First-principles data

r2SCAN+D3(BJ) gives BaSnO2Se (space group P4/mmm, #123) a density of states at the Fermi level of 0.117 states/eV per atom.
vdW-DF2 predicts that In2SbBi (space group P4mm, #99) (P = 6 GPa) has a density of states at the Fermi level of 0.284 states/eV per atom and a mean Fermi velocity of 6.399 10⁵ m/s.
DFT-PBE gives LaCuO2 (space group P3m1) a density of states at the Fermi level of 0.163 states/eV per atom and a mean Fermi velocity of 1.631 10⁵ m/s.
rVV10 predicts that RhCo (space group P-6m2, #187) ((11-20) plane strained biaxially by +1.5%) has a density of states at the Fermi level of 1.107 states/eV per atom, a mean Fermi velocity of 3.576 10⁵ m/s, a spin polarisation near the Fermi level of -33.11 %, a largest spin moment on one atom of 1.947 μB, an energy relative to the unstrained cell of 7.033 meV/atom and a mean in-plane stress, positive in tension of 5.887 GPa.
DFT-PBE gives Mn3Pt (space group P63/mmc, #194) (under uniaxial strain of +1.5% in the [1-100] direction) (remark: doubtful) a density of states at the Fermi level of 0.488 states/eV per atom.
DFT-PBE predicts that Pb2HfNbO6 (space group P4/mmm) has a density of states at the Fermi level of 0.421 states/eV per atom, a shear modulus (Hill average) of 55.73 GPa, a Young's modulus (Hill average) of 150.7 GPa, an elastic constant C11 of 309.2 GPa, an elastic constant C12 of 98.62 GPa and an elastic constant C13 of 104.9 GPa.
DFT (r2SCAN) gives Mg6LaCu (space group Amm2, #38) (P = 1.5 GPa) a density of states at the Fermi level of 0.338 states/eV per atom.
DFT (r2SCAN) gives Hf3NbC4 (space group Pm-3m, #221) (remark: doubtful) a density of states at the Fermi level of 0.177 states/eV per atom.
DFT-PBE predicts that ordered FeGe0.25Si0.75 (space group R3, #146) ((0001) plane strained biaxially by +2%) has a density of states at the Fermi level of 0.852 states/eV per atom, a spin polarisation near the Fermi level of -65.57 %, a largest spin moment on one atom of 1.099 μB, an energy relative to the unstrained cell of 10.04 meV/atom and a mean in-plane stress, positive in tension of 6.988 GPa.
DFT-PBE predicts that TaGeSi (space group I4mm) (-2% uniaxial strain along [110]) has a density of states at the Fermi level of 0.281 states/eV per atom, a mean Fermi velocity of 7.644 10⁵ m/s, an energy relative to the unstrained cell of 7.382 meV/atom and a uniaxial stress, positive in tension of -7.538 GPa.
DFT (r2SCAN) gives CdAuP3 (space group C2/m, #12) ((010) plane strained biaxially by -3%) a density of states at the Fermi level of 0.206 states/eV per atom.
WC gives Ta2MoZn (space group Fm-3m, #225) (remark: doubtful) a density of states at the Fermi level of 0.187 states/eV per atom and a mean Fermi velocity of 2.643 10⁵ m/s.
DFT (LDA) gives TaMoS2Se2 (space group P3m1) (at 6 GPa) a density of states at the Fermi level of 0.527 states/eV per atom.
DFT (LDA) predicts that AuSbS2 (space group C2/m, #12) has a density of states at the Fermi level of 0.231 states/eV per atom and a mean Fermi velocity of 8.183 10⁵ m/s.
DFT-PBEsol predicts that MgCoNi2C (space group P4/mmm, #123) (sheared by +4.5% between the [100] and [001] axes) has a density of states at the Fermi level of 0.728 states/eV per atom, an energy relative to the unstrained cell of 5.662 meV/atom and a shear stress of 3.659 GPa.
PW91 gives V3Cu3Sn2 (space group P-6m2, #187) (in the unit cell of Mn3Cu3Sn2) a density of states at the Fermi level of 0.787 states/eV per atom.